DFT results

wurtzite ZnO (P63mc), Cu on Zn's site next to a vacancy of O, charge +2, spin 1/2, about Cs symmetry, nucleus: Zn with 4 O at 1.96 to 2.02 Å, 3.09 Å from the atom with the most spin, mean of 2 alike
functional: DD-PBE0 on HSE06 geometries
⁶⁷Zn electric quadrupole coupling e²qQ/h: 6.83 MHz
spin density integrated over the atom's Voronoi cell: 0.001 electrons